## Ca3Zn3B2N6 (space group I4mm)
PBEsol results
remark: doubtful: it includes the strain energy of another functional's geometry
ΔE_mix vs. P4/mmm Ca3BN3 and P4/mmm Zn3BN3: 41.70 meV/atom

## cinnabar HgTe (10-10) surface, 6.8 Å film
PBE results
VBM depth below vacuum: 4.82 eV
experiment: HgTe (F-43m): ionisation energy = 5.5 eV (photoelectric threshold)

## TiNiGe2 (010) surface (space group No. 31), 11.5 Å film
r2SCAN results
specific surface energy: 1.17 J m-2

## SnGe3AsS2Cl (space group No. 6)
rev-vdW-DF2 results
mean atomic volume: 23.6 A^3/atom

## GeSb2Se4 (space group No. 160)
revTPSS results
remark: doubtful: the gap is so narrow that the bands may be inverted
electron band mass: 0.16 m0

## ordered Ga0.5Al0.5P0.5As0.5 (space group No. 25), neutral As-site vacancy, 32-atom cell
r2SCAN results
average nearest-neighbor outward relaxation at the defect site: -0.236 angstrom
largest atomic shift in the host crystal: 0.426 angstrom

## ordered Mg0.25Zn0.75S0.75Te0.25 (space group No. 156), I on the Te site, 1 in 4
MACE-MPA-0 (machine-learned potential) results
energy of substitution: -0.08 eV

## GaAl2N2As (100) surface (space group No. 119), 5.1 Å film
LDA results
mean distance to the closest neighbouring atom: 1.959 angstrom
film thickness measured between the outermost atomic centers: 4.519 angstrom
smallest interatomic separation: 1.843 angstrom

## Si6CSn2Ge3 (space group No. 8)
SevenNet-0 (machine-learned potential) results
VRH shear modulus G: 22.80 GPa
Hill-averaged Young's modulus: 61.55 GPa
highest phonon frequency at q = 0 for the cell used in the calculation: 625.6 cm^-1

## WSSe (space group No. 187), As on the Se site, 1 in 8
MACE-MPA-0 (machine-learned potential) results
remark: doubtful: it includes the strain energy of another functional's geometry
energy of substitution: 1.08 eV

## alpha-PbO2-type TiO2 (100) surface, 4.5 Å film
LDA results
specific surface energy: 1.57 J m-2
experiment: TiO2 (rutile, P42/mnm): mean surface energy = 2.2 J/m² (calorimetry)

## AuCuSn2 (11-20) surface (space group No. 164), 8.6 Å film
LDA results
density of states within about 0.2 eV of the Fermi energy: 0.436 states/eV per atom

## bcc Fe (110) surface (space group No. 229), 13.8 Å film
PBE results
density of states within about 0.2 eV of the Fermi energy: 1.004 states/eV per atom
spin polarisation near the Fermi level: 20.56 %
max. atomic spin moment m_s: 2.609 μB

## AgAl3 (space group P2/c), (010) surface, 11.5 Å film
LDA results
workfunction: 4.45 eV

## InGa2Al3P6 (space group No. 8)
PBEsol results
calculated energy band gap: 1.40 eV

## ordered AlP0.6Sb0.4 (space group No. 8)
MS2 results
remark: doubtful: it includes the strain energy of another functional's geometry
E_form: -0.50 eV per atom